formula & space group & system & theory & CBM depth below vacuum [eV] \\
\hline
BiSiSe3 & R-3 & (0001) surface, ending in 3 Se over Si, from the bulk band edges & DFT-HSE06 & 4.27 \\
Ni$_9$ZnO$_{10}$(110) & P$\bar{1}$ & Ni$_5$O$_5$-terminated, with ZnNi$_4$O$_5$ beneath, from the bulk band edges & r2SCAN+U & 2.04 \\
krauskopfite (BaSi$_2$O$_4$(OH)$_2$·2H$_2$O) & - & (010) facet, terminated by H (out of OH), with O, H, O (out of OH) and H beneath, from the bulk band edges & DFT-r2SCAN & 1.07 \\
HgCd3Te4 & P-43m & (210) surface, ending in half a plane of Cd over half a plane of Te, Cd (out of HgCd) and 2 Te, from the bulk band edges & DFT-HSE06 & 4.25 \\
Sn$_7$Mg$_{12}$Ba$_2$(11$\bar{2}$0) & P$\bar{3}$ & terminated by a half layer of Ba$_2$Sn, with Mg beneath, from the bulk band edges & DFT-HSE06 & 2.96 \\
VTiO$_3$(10$\bar{1}$1) & R$\bar{3}$ & O-terminated, with V beneath, from the bulk band edges & DFT-HSE06 & 2.53 \\
yttrium aluminium monoclinic (YAM) & - & (011) facet, O-terminated, with O and Al beneath, from the bulk band edges & DFT-r2SCAN & 1.38 \\
K$_2$CuC$_2$O$_6$(100) & Fdd2 & O-terminated, with KCO, O and Cu beneath, from the bulk band edges & DFT-HSE06 & 2.79 \\
LaSiP$_3$(010) & P2$_1$/c & P-terminated, with La beneath, from the bulk band edges & DFT-r2SCAN & 2.87 \\
MgCa$_3$Te$_4$(001) & P4/mmm & CaTe-terminated, with CaTe and MgTe beneath, from the bulk band edges & r2SCAN+rVV10 & 2.85 \\
calcium carbide(110) & I4/mmm & CaC$_2$-terminated, with CaC$_2$ beneath, from the bulk band edges & DFT-r2SCAN & 3.53 \\
Sr$_8$N$_4$S(311) & F$\bar{4}$3m & terminated by a half layer of Sr, with Sr and Sr beneath, from the bulk band edges & DFT-HSE06 & 1.34 \\
TiBi$_{12}$O$_{20}$(100) & I23 & terminated by 2 O, with 4 Bi beneath, from the bulk band edges & DFT-r2SCAN & 2.77 \\
Cs3Zr7BCl20 & R-3c & (0001) surface, ending in Cl over ZrCl7 (out of ZrCl12) and 3 Zr, from the bulk band edges & DFT-HSE06 & 4.17 \\
Ag2RhF5 & Cmcm & (010) surface, ending in 2 F over 2 Ag, from the bulk band edges & DFT-r2SCAN & 6.12 \\
antifluorite rubidium selenide(110) & Fm$\bar{3}$m & Rb$_2$Se-terminated, with Rb$_2$Se beneath, from the bulk band edges & r2SCAN+rVV10 & 1.63 \\
GaPtAgO$_4$(101) & Imma & Ag-terminated, with 3 O beneath, from the bulk band edges & DFT-HSE06 & 4.81 \\
ZnCd$_3$Te$_4$(110) & P$\bar{4}$3m & CdZnTe$_2$-terminated, with Te beneath, from the bulk band edges & r2SCAN+rVV10 & 4.23 \\
VCaO$_2$(21$\bar{3}$4) & R$\bar{3}$m & VCaO2-terminated, with VCaO2 beneath, from the bulk band edges & DFT-HSE06 & -0.57 \\
LuYO3 & C2 & (110) surface, ending in O over YO, O and Y2O, from the bulk band edges & DFT-r2SCAN & 0.69 \\
Cr$_4$CoZnO$_8$(100) & F$\bar{4}$3m & terminated by a half layer of Zn, with 2 O beneath, from the bulk band edges & r2SCAN+U & 2.26 \\
calcium metaphosphate(001) & P2$_1$/c & O-terminated, with PO$_2$ and O beneath, from the bulk band edges & DFT-HSE06 & 3.14 \\
AgZnPO4 & P21/c & (10-2) surface, ending in O over ZnO, from the bulk band edges & DFT-HSE06 & 3.96 \\
Bi2Fe2Ga2O9 & Pbam & (100) surface, ending in Bi over GaO, from the bulk band edges & DFT-HSE06 & 2.24 \\